Calculated properties

compound, space group, case, theory, result
C4H10N4Se2, P-1, at 4 GPa, HSE06+BSE, binding energy Eb of the lowest-energy direct exciton 1.111 eV; real part of the complex refractive index at 589 nm with excitonic effects 2.160
C₆N₄, #14, -, HSE06+BSE, binding energy Eb of the lowest-energy direct exciton 0.735 eV; lowest bright exciton energy 2.295 eV